Computed values

[HSE06] V_Si near the interface of SiO2 on polar 4H-SiC surfaces (interface model 3), 4H-SiC(0001) Si face against SiO2, interface 1, 5.8 Å into the 4H-SiC, 4 C nearest neighbours (remark: one site in one model; this method missed its lab check): Franck–Condon level for -2 → -3 above the valence band top of 4H-SiC = 3.29 eV, Franck-Condon shift in the final state of the -2 → -3 charge transition = 0.38 eV, Franck–Condon level for -3 → -2 above the valence band top of 4H-SiC = 2.54 eV, Franck-Condon shift in the final state of the -3 → -2 charge transition = 0.36 eV, mass-weighted displacement ΔQ between charge states -2 and -3 = 1.0 amu^½ Å